Task: estimate the HSE result for Ge2SnPbC2 [Imm2, no. 44] (superlattice with 1/1 periodicity).
Answer: calculated energy gap 0.00 eV

Q: What does HSE12s give for Co2YSi [Cmcm, no. 63]?
A: The calculated energy gap is 0.00 eV.